With r2SCAN+rVV10, we obtain for the reaction SiHCl3 → SiHCl2* + Cl* on bare Si(100) in the p(2×2) buckled-dimer reconstruction (supercell area of 1.18 nm²) (remark: this method missed its lab check on barriers; a lower path may exist) an activation barrier (from the adsorbed state) of 0.16 eV and a transition-state energy (relative to the separated reactants) of -0.26 eV.
Calculations on the reaction O-H* + HfCp2Me2 → O-Hf(C5H5)2Me* + CH4 (HfCp2Me2 = bis(cyclopentadienyl)dimethylhafnium) on amorphous SiO2 with 4.1 OH/nm² (supercell area of 1.45 nm²) with HSE06-D3(BJ)//r2SCAN+rVV10 (remark: r2SCAN+rVV10 missed its lab check on barriers; a lower path may exist; one patch of a glass that a learned potential made; the slab has a lower form) yield an activation barrier (from the adsorbed state) of 0.51 eV and a transition-state energy (relative to the separated reactants) of -0.84 eV.
Calculations on the reaction (O)2TiCl2* + H2O → (O)2TiCl(OH)* + HCl (co-reactant's ligand exchange; following O-H* + TiCl4 → O-TiCl3* + HCl and then O-H* + O-TiCl3* → (O)2TiCl2* + HCl; the grafted Ti is bonded to two O of the surface) on OH-terminated anatase TiO2(001) with 4.7 terminal OH groups per nm² (surface supercell of 1.28 nm²) with ωB97M-V//r2SCAN+rVV10 (remark: r2SCAN+rVV10 missed its lab check on barriers) yield an activation barrier (from the adsorbed state) of 0.71 eV, a transition-state energy (relative to the separated reactants) of 0.08 eV, a reverse barrier (from the adsorbed products) of 0.17 eV and an overall barrier (largest rise from any state to a later one, desorption included) of 0.81 eV.
With rev-vdW-DF2//r2SCAN+rVV10, we obtain for the reaction H* + H* → H2(g) (recombinative desorption) at two bonded surface atoms (Si-H and Ge-H) on (110) face of silicon capped with hydrogen atoms (surface supercell of 1.25 nm²) (remark: r2SCAN+rVV10 missed its lab check on barriers; a higher saddle may lie on the way; other bonds change too; the surface rearranged as it relaxed) an activation barrier of 2.21 eV and a reverse barrier (from the adsorbed products) of 0.75 eV.
With r2SCAN+rVV10, we obtain for the reaction CH3(g) + H* → CH4(g) (abstraction by a radical) at a surface Si atom on hydrogen-terminated 4H-SiC(0001) surface (surface supercell of 0.98 nm²) (remark: this method missed its lab check on barriers) an activation barrier (from the adsorbed state) of 0.14 eV, a transition-state energy (relative to the separated reactants) of 0.06 eV, a reverse barrier (from the adsorbed products) of 0.91 eV and an overall barrier (largest rise from any state to a later one, desorption included) of 0.14 eV.
With r2SCAN+rVV10, we obtain for the ligand transfer F* + AlCl(CH3)2 → CH3* + AlFCl(CH3), which hands CH3 to a top Sn atom (originally bonded to 5 O and 1 F) on fluorinated (110) surface of rutile SnO2 bearing 9.3 F atoms per nm² (cell area 1.29 nm²) (remark: this method missed its lab check on barriers; a barrierless path may exist; a higher saddle may lie on the way; a lower path may exist; its electronic state is in doubt; much of the barrier may be the way back from a partly reacted state; other bonds change too; sensitive to the slab's thickness; the path was followed in a higher electronic state) an activation barrier (from the start of the path) of 1.96 eV.
With r2SCAN+rVV10, we obtain for the reaction C2H5O* → C2H4 + O* + H* at a full inhibitor layer of ethanol (bound by EtOH + OH* → C2H5O* + H2O; 3.4 per nm²) on amorphous WO3 with 4.1 OH/nm² (model of the native oxide on W) (supercell area of 1.46 nm²) (remark: this method missed its lab check on layers' densities and losses; a lower path may exist; may be too low, as electrons probably enter the slab's coarsely sampled conduction band; one patch of a glass that a learned potential made) an activation barrier of 1.81 eV.
With optB88-vdW//r2SCAN+rVV10, we obtain for the reaction [C5H4N]* + Ru(EtCp)(dmpd) → dmpd* + [C5H4N]Ru(EtCp)* (Ru(EtCp)(dmpd) = (2,4-dimethylpentadienyl)(ethylcyclopentadienyl)ruthenium) at a full inhibitor layer of pyridine (bound by pyridine → C5H4N* + ½ H2; 4.5 per nm²), less one molecule per cell, on clean (100)-oriented TiN surface (supercell area of 1.78 nm²) (remark: not checked against measurements; a structure isn't fully relaxed; from a constrained structure, not a true saddle; its electronic state is in doubt) an activation barrier (from the adsorbed state) of 6.78 eV.
Calculations on the reaction SiH2* → SiH* + H* (decomposition of an adsorbed fragment; the group's H moves to a surface Ge atom that is two bonds from its site) bridging the two atoms of one dimer (Ge and Ge) on otherwise clean Ge(001)-2×1, strained by +1.5% in its plane (2.64 nm² cell) with r2SCAN+rVV10 (remark: this method missed its lab check on barriers) yield an activation barrier of 1.39 eV and a reverse barrier of 1.07 eV.
With optB88-vdW//r2SCAN+rVV10, we obtain for the reaction Hf(NMe2)4 → Hf(NMe2)3* + NMe2* (Hf(NMe2)4 = tetrakis(dimethylamido)hafnium) on clean (110) facet of W (supercell area of 1.13 nm²) (remark: r2SCAN+rVV10 missed its lab check on barriers; a higher saddle may lie on the way) an activation barrier (from the adsorbed state) of 0.40 eV and a transition-state energy (relative to the separated reactants) of -2.96 eV.
Calculations on the reaction C4H11N* → C4H8 + H2N* + H* at a full inhibitor layer of butylamine (bound by BuNH2 → C4H11N*; 1.7 per nm²) on a-Si3N4 with 4.3 NH2/nm² and 4.3 NH/nm² (supercell area of 1.16 nm²) with optB88-vdW//r2SCAN+rVV10 (remark: r2SCAN+rVV10 missed its lab check on layers' densities and losses; its edge-sharing tetrahedra may be unusually reactive; one patch of a glass that a learned potential made; other bonds change too; the initial surface has a lower form; the slab has a lower form) yield an activation barrier of 1.20 eV, a reaction energy (to the adsorbed products) of -0.62 eV and a reaction energy (to the separated products) of -0.02 eV.
Calculations on the ligand transfer F* + AlCl(CH3)2 → CH3* + AlFCl(CH3), which hands CH3 to a top Zr atom (originally bonded to 6 F) on ZrF4 (β polymorph), (100) surface (cell area 1.54 nm²) with RPBE//r2SCAN+rVV10 (remark: r2SCAN+rVV10 missed its lab check on barriers; a higher saddle may lie on the way; the barrier may be largely the molecule's release from another site) yield an activation barrier (from the adsorbed state) of 0.87 eV, a transition-state energy (relative to the separated reactants) of 0.48 eV, a reverse barrier (from the adsorbed products) of 0.53 eV and an overall barrier (largest rise from any state to a later one, desorption included) of 1.00 eV.
Calculations on the reaction C2F3O2* → C2F3O* + O* at a full inhibitor layer of CF3COOH (bound by CF3COOH → C2O2F3* + ½ H2; 6.3 per nm²) on clean (0001) facet of Ru (supercell area of 1.57 nm²) with r2SCAN+rVV10 (remark: this method missed its lab check on layers' densities and losses) yield an activation barrier of 1.37 eV.
With ωB97M-V//r2SCAN+rVV10, we obtain for the reaction benzotriazole → C6H4N3* + H* (by N-H scission) on amorphous Al2O3 with 7.2 OH per nm² (1.11 nm² cell) (remark: r2SCAN+rVV10 missed its lab check on barriers; a higher saddle may lie on the way; includes a surface proton's move; one patch of a glass that a learned potential made; other bonds change too; the slab has a lower form) an activation barrier (from the adsorbed state) of 0.57 eV.
With r2SCAN+rVV10, we obtain for the reaction Hf-O + H2O → Hf-OH + H-O of one molecule with one Hf-O bond in glassy HfO2 (for a single typical 2.2 Å bond, target Hf 6-fold coordinated by O, leaving O 4-fold by Hf at 99°, 102° and 105° to the bond) (remark: barely checked against measurements; a learned potential made the glass; other bonds change too; probably about 0.2 eV too low, to judge by coupled cluster on molecules; the search is unsure in glasses with a metal; includes the molecule's move from another atom, where it may react more easily; the attacked bond doesn't fully break; a higher saddle may lie on the way) an activation barrier (from the molecule's lowest state beside the bond) of 3.01 eV.
With HSE06-D3(BJ)//r2SCAN+rVV10, we obtain for the reaction N-H* + Ru(tmm)(CO)3 → N-Ru(CO)3(tmm·H)* (with one of the surface's NH2 pulled off it and onto the Ru in the product's settled form, so that the unit has no bond to the surface; Ru(tmm)(CO)3 = tricarbonyl(trimethylenemethane)ruthenium) on AlN(0001) with 3/4 ML NH2 and 1/4 ML NH3 on the top-layer Al atoms (supercell area of 1.00 nm²) (remark: r2SCAN+rVV10 missed its lab check on barriers; a lower path may exist; other bonds change too; the polar slab has an unscreened field) an activation barrier (from the adsorbed state) of 2.70 eV and a transition-state energy (relative to the separated reactants) of 2.17 eV.
With r2SCAN+rVV10, we obtain for the reaction Hf(OiPr)4 → C12H27HfO4* + H* (by C-H scission; Hf(OiPr)4 = tetraisopropoxohafnium) on bare C54-TiSi2(001) slab (supercell area of 1.57 nm²) (remark: this method missed its lab check on barriers; includes a rearrangement of the surface; the slab has a lower form) an activation barrier (from the adsorbed state) of 1.10 eV.
With rev-vdW-DF2 on r2SCAN+rVV10 geometries, we obtain for the reaction Si-Si + HF → Si-F + H-Si of one molecule with one Si-Si bond in hydrogenated amorphous silicon (a-Si:H) containing 10% hydrogen (H12Si108 supercell) (local geometry of one bond chosen for a low-lying saddle point: length 2.49 Å, target Si attached to 4 Si, departing Si attached to 4 Si at 82°, 111° and 132° relative to the bond) (remark: barely checked against measurements; a learned potential made the glass; other bonds change too; probably about 0.2 eV too low, to judge by coupled cluster on molecules; the highest of 2 saddles) an activation barrier (from the molecule's lowest state beside the bond) of 0.68 eV.
Calculations on the reaction Mo(C6H6)2 → C12H11Mo* + H* (by C-H scission) at a full inhibitor layer of acetic acid (bound by AcOH → C2H3O* + O* + ½ H2; 3.9 per nm²), less one molecule per cell, on clean (110) facet of Mo (supercell area of 1.54 nm²) with rev-vdW-DF2//r2SCAN+rVV10 (remark: not checked against measurements; a spectator ligand has slipped on or left its metal; an unconfirmed saddle; the inhibitors move aside, over an unknown barrier) yield an activation barrier (from the adsorbed state) of 0.13 eV.
Calculations on the reaction EtOH → C2H5O* + H* (by C-H scission; EtOH = ethanol) on clean (111) facet of Pt (supercell area of 1.07 nm²) with r2SCAN+rVV10 (remark: this method missed its lab check on barriers; its electronic state is in doubt) yield an activation barrier (from the adsorbed state) of 0.58 eV and a transition-state energy (relative to the separated reactants) of -0.25 eV.
Calculations on the reaction O-H* + Hf(OtBu)4 → O-Hf(OtBu)3* + tBuOH (Hf(OtBu)4 = tetrakis(tert-butoxo)hafnium) on amorphous Ta2O5 with 4.7 OH/nm² (supercell area of 1.27 nm²) with ωB97M-V//r2SCAN+rVV10 (remark: r2SCAN+rVV10 missed its lab check on barriers; a higher saddle may lie on the way; a lower path may exist; crowded by its periodic images; one patch of a glass that a learned potential made; the slab has a lower form) yield an activation barrier (from the adsorbed state) of 0.30 eV and a transition-state energy (relative to the separated reactants) of -2.28 eV.
With optB88-vdW//r2SCAN+rVV10, we obtain for the reaction Ru(C5H5)* + H2 → RuH* + CpH on hydroxylated monoclinic ZrO2(-111), with 4.5 bridging OH per nm², carrying the product of O-H* + RuCp2 → O-Ru(C5H5)* + CpH (1.33 nm² cell) (remark: not checked against measurements; a lower path may exist; the precursor's own reaction is doubtful) an activation barrier (from the adsorbed state) of 2.17 eV and a transition-state energy (relative to the separated reactants) of 2.10 eV.
Calculations on the reaction P=O + HF → P(F)-OH of one molecule with one P=O bond in borophosphosilicate glass with three B and two P to 14 Si (modelled as Si28B6P4O75) (at the bond with the lowest transition state found) with rev-vdW-DF2 on r2SCAN+rVV10 geometries (remark: barely checked against measurements; the glass is a bond-switching model; probably about 0.2 eV too low, to judge by coupled cluster on molecules) yield an activation barrier (from the molecule's lowest state beside the bond) of 0.47 eV.